{"formula": "MoO2Cl2(ads) → MoOCl2(ads) + O(ads) on Mo(321) at an Al precoverage of 5.4 nm⁻²", "case": "surface cell area 1.11 nm²", "xc": "harmonic transition-state theory on RPBE//rev-vdW-DF2", "remark": "may be too fast, as any rise to the separated fragments isn't counted", "log10 of the reaction probability per collision from the gas (300 °C)": 0.0}